DFT results

## Ca₆Sr₁₂Ba in R3̄
r2SCAN results
electrons per atom (filled shells, Ba 5p): 6.0
band centre from the Fermi level (filled shells, Ba 5p): -14.61 eV

## Ni(UO2)2(PO4)2·12H2O in P-1
r2SCAN+U+rVV10 results
electrons per atom (filled shells, Ni 3d): 8.2
band centre from the valence band top (filled shells, Ni 3d): -1.58 eV
electrons per atom (filled shells, U 6d): 1.7
band centre from the valence band top (filled shells, U 6d): -3.59 eV
electrons per atom (filled shells, U 5f): 2.6
band centre from the valence band top (filled shells, U 5f): -1.88 eV

## Np₃LiCs₂O₁₂ in R3̄m
r2SCAN results
electrons per atom (filled shells, Cs 5p): 5.9
band centre from the valence band top (filled shells, Cs 5p): -6.76 eV
electrons per atom (filled shells, Np 6d): 1.7
band centre from the valence band top (filled shells, Np 6d): -3.55 eV
electrons per atom (filled shells, Np 5f): 3.5
band centre from the valence band top (filled shells, Np 5f): -2.26 eV

## barium manganese arsenide in I4/mmm
r2SCAN results
electrons per atom (filled shells, As 4p): 4.6
band centre from the valence band top (filled shells, As 4p): -2.71 eV

## BaMn4Sb12 in Im-3
r2SCAN+rVV10 results
electrons per atom (filled shells, Ba 5p): 6.0
band centre from the Fermi level (filled shells, Ba 5p): -14.17 eV
electrons per atom (filled shells, Mn 3d): 5.6
band centre from the Fermi level (filled shells, Mn 3d): -3.26 eV
electrons per atom (filled shells, Sb 5s): 1.8
band centre from the Fermi level (filled shells, Sb 5s): -9.58 eV

## BaCaCuSb2 in Cmc21
r2SCAN+rVV10 results
electrons per atom (filled shells, Sb 5p): 4.6
band centre from the Fermi level (filled shells, Sb 5p): -1.68 eV

## TlBiC₂O₆ in C2/c
r2SCAN results
electrons per atom (filled shells, Bi 6p): 1.2
band centre from the valence band top (filled shells, Bi 6p): -4.69 eV
electrons per atom (filled shells, C 2p): 1.4
band centre from the valence band top (filled shells, C 2p): -6.03 eV
electrons per atom (filled shells, O 2p): 4.7
band centre from the valence band top (filled shells, O 2p): -3.28 eV

## GaZnPtRh in F4̄3m
r2SCAN results
electrons per atom (filled shells, Ga 4s): 1.2
band centre from the Fermi level (filled shells, Ga 4s): -8.23 eV
electrons per atom (filled shells, Ga 4p): 2.5
band centre from the Fermi level (filled shells, Ga 4p): -4.93 eV

## Sc2Cu2In in P4/mbm
r2SCAN results
electrons per atom (filled shells, Sc 3d): 1.9
band centre from the Fermi level (filled shells, Sc 3d): -1.84 eV
electrons per atom (filled shells, Cu 3d): 9.7
band centre from the Fermi level (filled shells, Cu 3d): -3.46 eV
electrons per atom (filled shells, In 5s): 1.2
band centre from the Fermi level (filled shells, In 5s): -5.89 eV

## Cr₄MnZnSe₈ in F4̄3m
r2SCAN results
electrons per atom (filled shells, Se 4p): 4.8
band centre from the valence band top (filled shells, Se 4p): -3.06 eV

## K₄RbH₅ in C2/m
r2SCAN results
electrons per atom (filled shells, Rb 4p): 6.0
band centre from the valence band top (filled shells, Rb 4p): -10.32 eV
electrons per atom (filled shells, K 3p): 6.0
band centre from the valence band top (filled shells, K 3p): -12.97 eV
electrons per atom (filled shells, H 1s): 1.6
band centre from the valence band top (filled shells, H 1s): -0.36 eV

## Sc11Ag4In9 in Cmmm
r2SCAN results
electrons per atom (filled shells, Sc 3d): 1.9
band centre from the Fermi level (filled shells, Sc 3d): -1.70 eV
electrons per atom (filled shells, Ag 4d): 9.7
band centre from the Fermi level (filled shells, Ag 4d): -5.81 eV
electrons per atom (filled shells, In 5s): 1.2
band centre from the Fermi level (filled shells, In 5s): -6.01 eV